Formula	Space group	Case	Functional	Result	experimental value
ReRbO4	I41/a	(001) face, t_film = 13.0 Å	SevenNet-0 (machine-learned potential)	surface energy 0.15 J/m2	-
ilmenite NbLiO3	-	S(O) center, 1 out of 24	DD-r²SCANH	theoretical widest gap near the Fermi level 4.944 eV; theoretical gap between filled and empty levels 4.944 eV	undoped NbLiO3 (R3c): optical gap = 3.8 eV (optical absorption)
In2Ti4C	I41/amd	(001) face, t_film = 19.1 Å	r²SCAN	mean distance to the nearest neighbour 2.338 Å; distance between the film's outermost nuclei 17.20 Å; shortest distance between two atoms 2.057 Å	-
CrV7	I4/mmm	Ni(Cr) center, 1 out of 4	LDA (VWN)	density of states within about 0.4 eV of the Fermi level 1.405 states/eV per atom	-
Al2PAs	Pmn21	(100) surface, 3.9 Å film	MS1	ionization energy 6.02 eV	-
ordered InP0.8Sb0.2	-	(010)-oriented film, approximately 11 Å thick, {110} in cubic notation	LDA	theoretical band gap 0.36 eV	-
ordered BaScAuTe0.5Se2.5	Pm	-	HSE	mean distance from Te to its 3 nearest neighbours 2.911 Å; mean distance from Se to its 3 nearest neighbours 2.723 Å	-
HfPdSi	Pnma	-	HISS+SOC	theoretical gap between filled and empty levels 0.000 eV	-